Simulation summary

InGaZnO4 [R3m], cleavage on the (0001) plane, cation-ordered R3m structure, cut between atomic planes 1.96 Å apart, with O outermost on one side and Ga and O on the other
functional: DFT-r2SCAN
remark: not checked against measurements
theoretical cohesive strength for rigid-block separation: 28.9 GPa
separation δ at maximum traction: 0.5 Å

PbTe [Fm-3m], cleavage on the (111) plane, cut between atomic planes 1.89 Å apart, with Te outermost on one side and Pb on the other
functional: PBEsol on rescaled r²SCAN geometries
remark: not checked against measurements; may be of another magnetic state
critical stress σc for rigid cleavage, estimated at the r²SCAN peak-stress opening: 9.96 GPa